1. near-interface O dangling bond (one Ge back-bond) in the GeO2/Ge(110) system, 1.6 Å into the amorphous GeO2 from interface 1: TASK (remark: one site in one model; the defect moves or rebonds away from this site; a nearby site is lower; a lower state of another sort isn't counted; its rebonding leaves an atom further out short of a bond; the same calculation in HSE06 missed its lab check) Et − Ev (0/-1), Ge 0.54 eV
2. V_O + F near the Al2O3/Ge(001) interface, 0.4 Å into the amorphous Al2O3 from interface 1, the upper (001) face of Ge against Al2O3: HISS (remark: one site in one model; includes a wider rearrangement of the stack; its depth differs with its charge; the same calculation in HSE06 missed its lab check) Et − Ev (+1/-1), Ge 0.65 eV
3. Ge monovacancy near the interface between HfO2 and Ge(001), 3.2 Å into the Ge from interface 1, the upper (001) face of Ge against HfO2, at a site bonded to 4 Ge: hybrid DFT (HSE06) (remark: one site in one model; one charge is only metastable; includes a wider rearrangement of the stack; not converged with the cell's size; this method missed its lab check) Et − Ev (-1/-2), Ge 0.76 eV, EC − Et (-1/-2, Ge) -0.10 eV, thermodynamic transition level ε(-1/-2) relative to the valence band maximum of amorphous HfO2 2.61 eV, thermodynamic transition level (-1/-2), energy below the conduction band minimum of amorphous HfO2 2.94 eV
4. an O vacancy near the interface of SiO2 on Ge(001), 0.4 Å into the Ge from interface 2, at a site bonded to 2 Ge: hybrid DFT (HSE06) (remark: one site in one model; one charge is only metastable; this method missed its lab check) Et − Ev (0/-1), Ge 1.83 eV, EC − Et (0/-1, Ge) -1.17 eV, thermodynamic transition level ε(0/-1) relative to the valence band maximum of amorphous SiO2 5.60 eV, thermodynamic transition level (0/-1), energy below the conduction band minimum of amorphous SiO2 1.88 eV, Et − Ev (0/-2), Ge 1.15 eV, EC − Et (0/-2, Ge) -0.48 eV